First-principles data

Task: estimate the r2SCAN+rVV10 result for the etch step H(g) → H (on its neighbour Si), with the surface's Ge-Si parted (the first reaction of H• near the Ge-Si back bond of (*Si)2(*SiF)GeF) on Si0.5Ge0.5(100)-(2×1), with one F on each dimer atom (at a site where one Si atom starts bonded to Si at 2.35, Ge at 2.39, Ge at 2.40, Ge at 2.40 Å, 1.22 nm² cell) (remark: one random arrangement of the alloy).
Answer: zero-point energy correction to the reaction energy, from separated reactants to product 0.18 eV

Task: estimate the r2SCAN+rVV10 result for the reaction SiHSiH3(g) + H* → SiH2(SiH3)* (insertion in a surface bond) at a surface Si atom that is rebonded to a step on H-covered Si(001)-2×1 with rebonded SB steps (4.73 nm² cell) (remark: a structure isn't fully relaxed).
Answer: zero-point energy correction to the reaction energy from the separated reactants to the product 0.11 eV